First-principles data

La6Zn5In (space group Cmmm, no. 65) was studied in r2SCAN (remark: metallic, and in good metals electrons carry most of the heat), where its B/G equals 2.11, its v_l equals 3.47 km s⁻¹, its S-wave velocity V_S equals 1.87 km s⁻¹, its Debye sound velocity v_D equals 2.09 km s⁻¹, its Debye temperature equals 206 K and its minimum phonon thermal conductivity equals 0.44 W/m·K.